Formula  Space group  Case  Functional  Result
tetragonal RhSrPF  P4/nmm, #129  Ir substitutional on Rh, 1 out of 8  HSE06 hybrid DFT  density of states within about 0.4 eV of the Fermi level 0.354 states/eV per atom
ZrNbAlC  P-6m2  (11-20) surface, 7.9 Å film  DFT (PBEsol)  density of states within about 0.2 eV of the Fermi level 0.567 states/eV per atom